First-principles data

DFT-r2SCAN predicts that V₆GaP (Pm3̄) has a reflectance at a wavelength of 450 nm of 58 %, a reflectance at a wavelength of 550 nm of 59 %, a reflectance at a wavelength of 633 nm of 59 % and a reflectance at a wavelength of 650 nm of 59 %.
DFT-r2SCAN gives Pd₅Sn (C2/m) a reflectance at a wavelength of 450 nm of 57 %, a reflectance at a wavelength of 550 nm of 62 %, a reflectance at a wavelength of 633 nm of 64 % and a reflectance at a wavelength of 650 nm of 64 %.
DFT-r2SCAN gives Ca2Au3Zn (Pmm2) a reflectance at a wavelength of 450 nm of 58 %, a reflectance at a wavelength of 550 nm of 51 %, a reflectance at a wavelength of 633 nm of 51 % and a reflectance at a wavelength of 650 nm of 54 %.
DFT-r2SCAN predicts that Ti2VCo (Fm-3m) has a reflectance at a wavelength of 450 nm of 56 %, a reflectance at a wavelength of 550 nm of 54 %, a reflectance at a wavelength of 633 nm of 53 % and a reflectance at a wavelength of 650 nm of 52 %.
DFT-r2SCAN predicts that La2Rh4InGe3 (P-4m2) has a reflectance at a wavelength of 450 nm of 47 %, a reflectance at a wavelength of 550 nm of 51 %, a reflectance at a wavelength of 633 nm of 49 % and a reflectance at a wavelength of 650 nm of 50 %.
DFT-r2SCAN gives Hf₂Pd₂Au (Cmcm) a reflectance at a wavelength of 450 nm of 36 %, a reflectance at a wavelength of 550 nm of 39 %, a reflectance at a wavelength of 633 nm of 41 % and a reflectance at a wavelength of 650 nm of 40 %.
DFT-r2SCAN predicts that dyscrasite (Ag₃Sb) (Pmm2) has a reflectance at a wavelength of 450 nm of 59 %, a reflectance at a wavelength of 550 nm of 65 %, a reflectance at a wavelength of 633 nm of 66 % and a reflectance at a wavelength of 650 nm of 67 %.
DFT-r2SCAN gives Lu₅Si₃ (P6₃/mcm) a reflectance at a wavelength of 450 nm of 50 %, a reflectance at a wavelength of 550 nm of 49 %, a reflectance at a wavelength of 633 nm of 52 % and a reflectance at a wavelength of 650 nm of 52 %.